Simulation summary

Q: What does HSE give for the (100) face of CdSe (cadmium(II) selenide) (#59) (4.3 Å film)?
A: The calculated smallest direct gap is 2.803 eV.
Measurements on bulk CdSe (P63mc) find a band gap of 1.7 eV (bulk).

Task: estimate the HSE12s result for the (11-20) surface of SrAuAs (P-6m2) (4.4 Å film).
Answer: calculated smallest direct gap 0.485 eV

Q: What does HSE give for the (100) surface of KNa2P (Pmmn) (9.8 Å film)?
A: The calculated smallest direct gap is 0.888 eV.

Task: estimate the HSEsol result for Hg2STe2Zn (100) (#119) (4.3 Å film).
Answer: calculated smallest direct gap 1.695 eV

Task: estimate the BEEF-vdW result for HfLi2Na2O4 (001) (#12) (6.1 Å film).
Answer: calculated smallest direct gap 2.766 eV

Task: estimate the GGA-PBEsol result for BaSe2Zn (#62).
Answer: calculated smallest direct gap 1.763 eV

Task: estimate the r²SCAN result for the (010) surface of NaAuSe2 (P21/c) (16.7 Å film).
Answer: calculated smallest direct gap 0.296 eV

Task: estimate the HISS result for InO3Ta (110) (#12) (12.5 Å film).
Answer: calculated smallest direct gap 2.629 eV

Task: estimate the HSE06+D3 result for a 2D slab of ClSSc (#59) (2 layers).
Answer: calculated smallest direct gap 3.227 eV and hole mass (harmonic mean over directions) 0.448 m_e

Q: What does HSE give for Lu2ZrO5 (Cmcm)?
A: The calculated smallest direct gap is 5.939 eV.

Q: What does HSE12s give for ordered In0.5Ga0.5P (#26)?
A: The calculated smallest direct gap is 1.886 eV.
When In0.5Ga0.5P (alloy, F-43m) is measured, the band gap is 1.9 eV (298 K, direct, random alloy (disordered Ga/In)).

Task: estimate the HSE result for the (11-20) face of BaTiF6 (barium fluorotitanate) (#166) (3.7 Å film).
Answer: calculated smallest direct gap 7.114 eV

Q: What does HSE give for Cd3MgS2Te2 (010) (#8) (6.5 Å film)?
A: The calculated smallest direct gap is 2.653 eV.

Task: estimate the HSE result for N2OZr2 (001) (#12) (12.2 Å film).
Answer: calculated smallest direct gap 3.290 eV

Task: estimate the HISS result for ordered Cs0.5Li0.5I (100) (#129) (11.0 Å film).
Answer: calculated smallest direct gap 5.227 eV

Q: What does HSE give for Au2BaSe4Si (001) (#23) (12.4 Å film)?
A: The calculated smallest direct gap is 2.153 eV.

Q: What does rVV10 give for a 2D slab of HfS6SnTi (#8) (3 layers)?
A: The calculated smallest direct gap is 0.783 eV.

Task: estimate the HSE result for KLaNaNbO5 (100) (#129) (11.5 Å film).
Answer: calculated smallest direct gap 4.083 eV

Q: What does GGA-PBEsol give for HgS2Sn (11-20) (#166) (5.4 Å film)?
A: The calculated smallest direct gap is 0.915 eV.

Q: What does r²SCAN+D3(BJ) give for At6Cs2Po (111) (#225) (6.9 Å film)?
A: The calculated smallest direct gap is 1.737 eV.

Q: What does HSE give for a 2D slab of AuBr4Tl (#12) (4 layers)?
A: The calculated smallest direct gap is 1.736 eV.

Q: What does DFT-LDA give for the (010) surface of Bi3AsSe3 (P21/m) (4.2 Å film)?
A: The calculated smallest direct gap is 0.831 eV.

Q: What does HISS give for a 2D slab of BaBi2O4 (#166) (2 layers)?
A: The calculated smallest direct gap is 4.181 eV and the hole mass (harmonic mean over directions) is 0.635 m_e.

Task: estimate the HSE result for Be2LiNaP2 (11-20) (#164) (3.6 Å film).
Answer: calculated smallest direct gap 2.747 eV

Task: estimate the HISS result for MgSeTe3Zn3 (010) (#8) (6.4 Å film).
Answer: calculated smallest direct gap 3.342 eV

Q: What does r²SCAN+SOC give for Bi2SnZn (110) (#122) (4.6 Å film)?
A: The calculated smallest direct gap is 0.413 eV.

Task: estimate the HSE result for GaIn2P2Sb (100) (#119) (8.4 Å film).
Answer: calculated smallest direct gap 1.145 eV

Q: What does HSE give for CdAs2 (cadmium diarsenide) (#33)?
A: The calculated smallest direct gap is 1.612 eV.

Q: What does HSE give for Ag2HgSeSiTe3 (010) (#8) (4.4 Å film)?
A: The calculated smallest direct gap is 2.417 eV.

Task: estimate the r²SCAN result for Ge2SiSn3 (010) (#8) (8.6 Å film, hydrogen-capped).
Answer: calculated smallest direct gap 1.485 eV

Task: estimate the HISS result for a 2D slab of SrHI (strontium hydride iodide) (#129) (1 layer).
Answer: calculated smallest direct gap 5.572 eV

Q: What does r²SCAN+SOC give for H6IrK2Na (#225)?
A: The calculated smallest direct gap is 2.616 eV.